Simulation summary

compound, space group, case, functional, remark, ⁹¹Zr Fermi contact term A_iso [MHz]
HfZrO₄, "Pc, no. 7", "hydrogen-vacancy pair (Hᵢ–V_O), polar orthorhombic phase, Hf and Zr in alternate (001) planes, charge -2, spin 1/2, on the O site with 1 Hf and 2 Zr at a mean 2.11 Å, about C1 symmetry, nucleus: Zr with 1 H at 1.99 Å and 6 O at 2.12 to 2.48 Å, with the most spin", HSE06, "hardly checked against measurements for such a metal; much of the isotropic part may be the PAW potential's error; the isotropic part is numerically unsure by about 3 MHz; the orbital term is left out, and may be large; the isotropic part lacks core polarization", -55.7
m-ZrO₂, -, "vacancy-nitrogen pair (VO–NO), charge 0, spin 1/2, on the O site with 4 Zr at a mean 2.21 Å and the O site with 3 Zr at a mean 2.09 Å, about C1 symmetry, nucleus: Zr with 7 O at 2.06 to 2.28 Å, 3.39 Å from the atom with the most spin", PBEsol on HSE06 geometries, "hardly checked against measurements for such a metal; much of the isotropic part may be the PAW potential's error; the isotropic part is numerically unsure by about 3 MHz; the orbital term is left out, and may be large; the isotropic part lacks core polarization", -8.98